Computed values

formula & space group & case & theory & surface energy [J/m²] \\
\hline
Fe5Co3(310) surface & Im-3m, no. 229 & - & DFT (r2SCAN) & 2.91 \\
CaRhBi & Pnma & (010) surface & DFT-PBEsol & 0.87 \\
SiBr2Cl2(100) surface & C2/c, no. 15 & - & r²SCAN+rVV10 & 0.08 \\
Mg5SeS4 & I4/mmm & (110) surface & r²SCAN+rVV10 & 0.58 \\
La3Zn11(031) surface & Immm, no. 71 & - & r²SCAN+rVV10 & 1.30 \\
Rb4SrI6(10-11) surface & R-3c, no. 167 & - & r²SCAN+rVV10 & 0.23 \\
Hf3ZrO(11-1) surface & Cm, no. 8 & - & r²SCAN+rVV10 & 2.31 \\
AgZn3InS5 & C2221 & (310) surface & r²SCAN+rVV10 & 0.68 \\